First-principles data

| crystal | symmetry | system | functional | result |
|---|---|---|---|---|
| RuIn2 | No. 123 | - | DFT-PBEsol | Debye temperature from elastic constants 318.3 K |
| Ga4B3As7 | No. 160 | -2% biaxial strain in the (0001) plane | DFT-r2SCAN | atomic volume 18.2 Å3/atom |
| B2 CoFe | Pm-3m | +4.5% biaxial strain in the (110) plane | PET-OMat-S (machine-learned potential) | E_strain 44.14 meV/atom; average in-plane normal stress (+ tensile, − compressive) 12.71 GPa |
| SrPtP6 | No. 12 | - | vdW-DF | theoretical lowest direct bandgap 0.870 eV |
| Pd4InSn2Sb | No. 139 | - | DFT-r2SCAN | mass per unit volume 9.040 g/cm^3; mean nearest-neighbour distance 2.731 Å; lattice parameter a 5.482 Å; lattice constant c 11.00 Å; average Pd-site bond length (6 nearest neighbors) 2.744 Å |
| Sr2Cu2MgO2Se2 | I4/mmm | - | DD-r2SCANH | theoretical lowest direct bandgap 2.667 eV |
| CrV2WN4 | P-6m2 | +3% uniaxial strain along [0001], other dimensions held | PBEsol+DMFT | theoretical electronic band gap 0.00 eV |
| GeAs2Te4 | No. 160 | R3m order with 30% unlike pairs | rev-vdW-DF2 | density of states N(E) averaged over approximately E_F ± 0.4 eV 0.190 states/eV per atom; energy measured from that of the R-3m ordering with an unlike-pair fraction of 40% -0.996 meV/atom |